compound	space group	system	theory	remark	result
4H-carborundum	-	O_{i}–Sc_{Si} center, 4H polytype, charge +1, spin 1, on the quasi-cubic site of Si, about C1 symmetry, nucleus: Si with 4 C at 1.83 to 1.88 Å, 1.83 Å from the atom with the most spin, mean of 2 alike	DFT-HSE06	the ground state is unsure	Voronoi atomic spin population ρ 0.005 electrons; s-projected spin magnetization within the atom's PAW sphere -0.003 electrons; p-projected spin magnetization within the atom's PAW sphere -0.009 electrons; atomic d spin population ρ_d (PAW sphere) 0.010 electrons
hafnium orthosilicate (HfSiO4)	I4_1/amd	Ti_{Hf}–Al_{Si} center, charge +1, spin 1, about C1 symmetry, nucleus: Hf with 8 O at 2.05 to 2.29 Å, 2.2 Å from the atom with the most spin	DD-PBE0 on HSE06 geometries	-	Voronoi atomic spin population ρ -0.009 electrons
alpha-aluminium oxide	R-3c	F_{O}–Ca_{Al} center, charge +1, spin 1/2, about C1 symmetry, nucleus: Ca with 5 O at 2.07 to 2.30 Å and 1 F at 2.10 Å, part of the defect, 4.06 Å from the atom with the most spin	DFT-HSE06	-	Voronoi atomic spin population ρ 0.014 electrons; s-projected spin magnetization within the atom's PAW sphere 0.003 electrons; p-projected spin magnetization within the atom's PAW sphere 0.006 electrons; atomic d spin population ρ_d (PAW sphere) 0.007 electrons
ferroelectric orthorhombic hafnium dioxide	-	Zr_{Hf}–Ta_{Hf} center, charge 0, spin 1/2, about C1 symmetry, nucleus: Ta with 7 O at 2.02 to 2.26 Å, part of the defect and with the most spin	r²SCAN on HSE06 geometries	the electron may be partly the host's own	Voronoi atomic spin population ρ 0.664 electrons
hexagonal lanthanum(III) oxide	P-3m1	Si_{La}–Ge_{La} center, charge -1, spin 1/2, about C1 symmetry, nucleus: La with 7 O at 2.32 to 2.75 Å, 3.86 Å from the atom with the most spin	DD-PBE0 on HSE06 geometries	this charge is never the stable one	Voronoi atomic spin population ρ 0.004 electrons
cubic gallium(III) phosphide	-	Mn_{Ga} defect, charge 0, spin 2, about C3v symmetry, nucleus: P with 4 Ga at 2.35 to 2.36 Å, 5.95 Å from the atom with the most spin, mean of 6 alike	DD-PBE0 on HSE06 geometries	-	Voronoi atomic spin population ρ 0.006 electrons
tetragonal SrTiO3	I4/mcm	Ni on Ti's site, charge -2, spin 1, about C4h symmetry, nucleus: Ni with 6 O at 2.04 Å, part of the defect and with the most spin	DFT-HSE06	some of the distortion may be the host's own	Voronoi atomic spin population ρ 1.737 electrons; s-projected spin magnetization within the atom's PAW sphere 0.003 electrons; p-projected spin magnetization within the atom's PAW sphere 0.001 electrons; atomic d spin population ρ_d (PAW sphere) 1.724 electrons
ZB gallium(III) arsenide	-	Vac_{Ga}–As_{Ga} center, charge -2, spin 1/2, about Cs symmetry, nucleus: As with 3 Ga at 2.43 to 2.44 Å, 7.84 Å from the atom with the most spin	DD-PBE0 on HSE06 geometries	-	Voronoi atomic spin population ρ 0.019 electrons
HfZrO4	Pc	La on Zr's site next to interstitial H, polar orthorhombic phase, Hf and Zr in alternate (001) planes, charge +1, spin 1/2, about C1 symmetry, nucleus: La with 8 O at 2.30 to 2.91 Å and 1 H at 2.92 Å, part of the defect, 2.31 Å from the atom with the most spin	DD-PBE0 on HSE06 geometries	a lower, rearranged state exists	Voronoi atomic spin population ρ 0.033 electrons
bixbyite yttrium(III) oxide	-	H_{i}–Ge_{Y} center, charge -1, spin 1/2, on the Y site with 6 O at a mean 2.28 Å, about C1 symmetry, nucleus: Y with 6 O at 2.13 to 2.37 Å, 3.42 Å from the atom with the most spin	PBEsol on HSE06 geometries	this charge is never the stable one	Voronoi atomic spin population ρ 0.041 electrons
tetragonal rutile stannic oxide	-	N_{O}–In_{Sn} center, charge +3, spin 1/2, about C1 symmetry, nucleus: Sn with 6 O at 2.00 to 2.24 Å, 3.16 Å from the atom with the most spin	DD-PBE0 on HSE06 geometries	-	Voronoi atomic spin population ρ 0.011 electrons
diamond (carbon)	-	Na_{C} defect, charge -2, spin 1/2, about C3v symmetry, nucleus: C with 3 C at 1.46 Å and 1 Na at 1.91 Å, 3.15 Å from the atom with the most spin, mean of 3 alike	r²SCAN on HSE06 geometries	-	Voronoi atomic spin population ρ 0.039 electrons
hexagonal gallium(III) nitride	-	N_{i}–Ge_{Ga} center, charge +1, spin 1/2, about C1 symmetry, nucleus: Ge with 4 N at 1.80 to 1.88 Å, part of the defect, 2.66 Å from the atom with the most spin	r²SCAN on HSE06 geometries	-	Voronoi atomic spin population ρ 0.021 electrons
wurtzite AlN	P63mc	B on Al's site next to S on N's site, charge 0, spin 1/2, about Cs symmetry, nucleus: Al with 4 N at 1.87 to 1.93 Å, 3.09 Å from the atom with the most spin, mean of 2 alike	DFT-HSE06	this charge is never the stable one	Voronoi atomic spin population ρ 0.013 electrons; s-projected spin magnetization within the atom's PAW sphere 0.002 electrons; p-projected spin magnetization within the atom's PAW sphere 0.002 electrons; atomic d spin population ρ_d (PAW sphere) 0.002 electrons
m-zirconium oxide	-	Si_{Zr}–La_{Zr} center, charge 0, spin 1/2, about C1 symmetry, nucleus: La with 8 O at 2.22 to 2.94 Å, part of the defect, 4.59 Å from the atom with the most spin	r²SCAN on HSE06 geometries	a lower, rearranged state exists	Voronoi atomic spin population ρ 0.009 electrons
diamond cubic Si	Fd-3m	Au on Si's site next to Sn on Si's site, charge 0, spin 1/2, about Cs symmetry, nucleus: Si with 3 Si at 2.32 to 2.36 Å and 1 Au at 2.36 Å, 4.13 Å from the atom with the most spin	DD-PBE0 on HSE06 geometries	-	Voronoi atomic spin population ρ 0.004 electrons